First-principles data

Compound, System, Theory, Remark, Result
"hydroxylated monoclinic ZrO2(-111), with 4.5 bridging OH per nm²", "C atom (bonded to 2 F and C) of intact adsorbed hexafluorobutadiene, coverage 0.75 per nm²", r2SCAN+rVV10, -, bond length d(C-F) 1.31 angstrom; r(C-C) 1.33 angstrom; vertical position with respect to the top non-H surface atom prior to adsorption 2.8 angstrom
"hydroxylated m-HfO₂(1̄11) with 2.3 terminal OH, 2.3 bridging OH and 2.3 H₂O per nm²", "C atom (in C4F5; bonded to 2 F and C) of reacted hexafluorobutadiene (split into F (on Hf) and C4F5 (on O)), coverage 0.76 per nm²", r2SCAN+rVV10, other products may be lower, bond length d(C-F) 1.31 angstrom; r(C-C) 1.33 angstrom; vertical position with respect to the top non-H surface atom prior to adsorption 4.0 angstrom
"hydroxylated MgO(111), with 13.1 bridging OH per nm²", "C atom (bonded to 2 F, and to O of the surface) of intact adsorbed CF2, coverage 1.09 per nm²", r2SCAN+rVV10, "at best metastable, as a reacted form is lower", bond length d(C-F) 1.42 angstrom; distance from adsorbate C to the bonded surface O atom 1.49 angstrom; vertical position with respect to the top non-H surface atom prior to adsorption 1.6 angstrom